First-principles data

DFT-r2SCAN run on fluorite-type PtGa2 (Fm-3m), (211) surface finished: work function = 4.45 eV
DFT-r2SCAN run on MgFe2Ir4Be (I41/amd), (114) surface finished: work function = 4.42 eV
DFT-r2SCAN run on Rb2Sc6S9 (P-31m), (0001) surface finished: work function = 1.31 eV
DFT-r2SCAN run on tetragonal TiW₄ (I4/mmm, tetragonal), (105) surface plane finished: work function = 4.86 eV